Calculated properties

Formula	Symmetry	Method	Result
triclinic Li₃NiFe₂O₆	P1̄	r2SCAN+U	E_f -1.78 eV/atom
orthorhombic Be₄MoO₃N₂	Pmn2₁	r²SCAN	net spin moment 0.00 Bohr magnetons per atom